DFT results

When Hf$_4$NbC$_5$ [I4/m, #87] is calculated with r²SCAN+SOC, the density of electronic states g(E) within roughly 0.4 eV on either side of the Fermi level is 0.197 states/eV per atom.
When a neutral Sn-on-Se antisite (site 2 of 2) in a sheet of Sn3S2Se4 (27-atom cell) is calculated with DFT-PBEsol (remark: doubtful), the valence band maximum below the vacuum level is 5.25 eV.
When P at the Se position (P$_\text{Se}$) in Hf$_2$SnS$_4$Se$_2$ [P-3m1, #164] (site fraction 1/8) is calculated with MN15-L (remark: doubtful: the moment doesn't fit the electron count, so bands are partly filled on this k-mesh), the calculated maximum gap around the Fermi energy is 0.531 eV and the calculated ε(lowest unoccupied) − ε(highest occupied) is 0.000 eV.
When LaNdAl$_2$O$_2$Se$_4$ [Cm, #8] is calculated with PBEsol+SOC, the largest local spin magnetic moment μ$_{spin}$ is 2.911 μ_B and the largest magnitude of the atomic orbital moment μ$_L$ is 2.062 μ_B.